{"compound": "hexagonal CaRh3Ge2", "space_group": "P6/mmm, hexagonal", "system": "-3% [0001] uniaxial strain, lateral dimensions fixed", "method": "r2SCAN", "remark": "doubtful: the k-mesh, or the interpolation on it, may be too coarse", "density of states within about 0.2 eV of the Fermi energy [states/eV per atom]": 0.284}